Task: estimate the DFT (r2SCAN) result for CoNi2Zn [P4/mmm].
Answer: density 8.85 g/cm³, energy above competing phases 85 meV/atom, cohesive energy 3.93 eV/atom and states at Fermi level 0.63 per eV per atom

Task: estimate the r2SCAN+rVV10 result for InHgCuTe3 [Cm].
Answer: density 6.70 g/cm³, energy above competing phases 4 meV/atom and cohesive energy 2.76 eV/atom

When Cu2ZnSiS4 (orthorhombic wurtz-stannite, Pmn21) is measured, the density is 3.97 g/cm³ (calculated from X-ray cell).
Task: estimate the DFT (r2SCAN) result for kesterite copper zinc silicon sulfide.
Answer: density 4.04 g/cm³, energy above competing phases -18 meV/atom and cohesive energy 3.90 eV/atom

Q: What does r2SCAN+U give for InFe15GdSi15O48 [P1]?
A: The density is 4.25 g/cm³ and the energy above competing phases is 22 meV/atom.

Task: estimate the r2SCANh result for Ag47SbS24 [Amm2].
Answer: density 6.59 g/cm³ and energy above competing phases 25 meV/atom

Q: What does DFT (r2SCAN) give for Al2Cu2NbTa [Amm2]?
A: The density is 8.72 g/cm³, the energy above competing phases is 37 meV/atom, the cohesive energy is 5.21 eV/atom and the states at Fermi level is 0.45 per eV per atom.

Q: What does DFT (r2SCAN) give for Al12K3O4N10 [P-42m]?
A: The density is 2.32 g/cm³, the energy above competing phases is 124 meV/atom, the cohesive energy is 5.39 eV/atom and the states at Fermi level is 0.11 per eV per atom.

Q: What does r2SCAN+rVV10 give for Be4HgS5 [I-4]?
A: The density is 4.10 g/cm³, the energy above competing phases is 46 meV/atom and the cohesive energy is 4.16 eV/atom.